First-principles data

Ni5Ga3 [Cmmm, no. 65]; HSE06; formation energy: -0.40 eV per atom